Calculated properties

tetragonal AlCoMn2 (110) surface (space group P4mm, #99), 4.0 Å thick film; BEEF-vdW (remark: doubtful); spin polarisation near the Fermi level: -46.69 %
RhCu2 (space group P-3m1), Fe substituting for Rh, 1 in 9; DFT (PBEsol) (remark: doubtful); spin polarisation near the Fermi level: -6.82 %; net spin moment of the cell: 3.239 μB
tetragonal MnNi3 (space group I4/mmm, #139); DFT (PBEsol) (remark: not the ground state; doubtful); spin polarisation near the Fermi level: 7.05 %
NiRu3Y4, (100) slab, approximately 7 Å thick, {110} in cubic notation, with cobalt replacing the outermost nickel; HSE06 hybrid DFT; spin polarisation near the Fermi level: 18.73 %; largest spin moment on one atom: 1.823 μB
tetragonal FeNi3Pt4 (100) surface (space group I4/mmm, #139), 3.8 Å thick film; HSEsol (remark: doubtful); spin polarisation near the Fermi level: -36.35 %
rhombohedral In4MgMnSe8 (space group R3m, #160); DFT (PBEsol); spin polarisation near the Fermi level: 47.29 %; largest spin moment on one atom: 4.024 μB
full-Heusler Co2FeSi, Sb dopant on a Si site, 1-in-8 replacement; optPBE-vdW (remark: doubtful); spin polarisation near the Fermi level: -66.44 %
cubic FeIn7Pt4 (space group Fd-3m, #227), long dopant–dopant distance; revTPSS (remark: doubtful); spin polarisation near the Fermi level: -28.74 %
tetragonal Gd2InPd2 (100) surface (space group P4/mbm, #127), 3.8 Å thick film; DFT (PBEsol); spin polarisation near the Fermi level: -61.40 %; largest spin moment on one atom: 6.900 μB
tetragonal B2FeRh5Ti2 (space group P4/mbm, #127), neutral Rh monovacancy (4-fold site), 40-atom supercell; HSE06 hybrid DFT (remark: doubtful); spin polarisation near the Fermi level: 3.36 %; net spin moment of the cell: 18.84 μB
tetragonal Co4Sc5Sn (110) surface (space group P4/mmm, #123), 6.5 Å thick film; DFT (PBEsol) (remark: doubtful); spin polarisation near the Fermi level: -23.16 %; largest spin moment on one atom: 0.414 μB
FePt3Ni4 (space group Immm), (010) surface, 9.4 Å film; HSE06 hybrid DFT (remark: doubtful); spin polarisation near the Fermi level: -17.00 %
tetragonal CoNi2Pd (110) surface (space group P4/mmm, #123), 3.6 Å thick film; vdW-DF2 (remark: doubtful); spin polarisation near the Fermi level: -73.55 %
W2V2S5Se3 (space group P3m1), neutral V vacancy (next to 6 S), 36-atom cell; HSE06+D3(BJ) (remark: doubtful: the k-mesh, or the interpolation on it, may be too coarse); spin polarisation near the Fermi level: 26.68 %; net spin moment of the cell: 3.572 μB
Mg8MnNi15 (space group R-3m); DFT (PBEsol) (remark: doubtful); spin polarisation near the Fermi level: 1.71 %
cubic Al12V (001) surface (space group Im-3, #204), 3.8 Å thick film; DFT (PBEsol) (remark: doubtful); spin polarisation near the Fermi level: 4.19 %